Simulation summary

Q: What does r2SCAN give for Sc2AgIn5 [Pbam]?
A: The interband ε<sub>2</sub> at 3 eV is 13 and the interband ε<sub>2</sub> at 5 eV is 7.4.

Q: What does r2SCAN give for AuGa<sub>4</sub>RuY<sub>2</sub> [Amm2, no. 38]?
A: The interband ε<sub>2</sub> at 3 eV is 15 and the interband ε<sub>2</sub> at 5 eV is 9.3.

Task: estimate the r2SCAN+rVV10 result for NiSe<sub>4</sub>Sn [C2/m, no. 12].
Answer: interband ε<sub>2</sub> at 0.5 eV 8.8, interband ε<sub>2</sub> at 0.75 eV 18, interband ε<sub>2</sub> at 1 eV 24, interband ε<sub>2</sub> at 1.25 eV 25, interband ε<sub>2</sub> at 1.5 eV 24 and interband ε<sub>2</sub> at 2 eV 16

Q: What does r2SCAN give for AlCu<sub>2</sub>Mg<sub>2</sub> [Immm, no. 71]?
A: The interband ε<sub>2</sub> at 3 eV is 9.8 and the interband ε<sub>2</sub> at 5 eV is 3.5.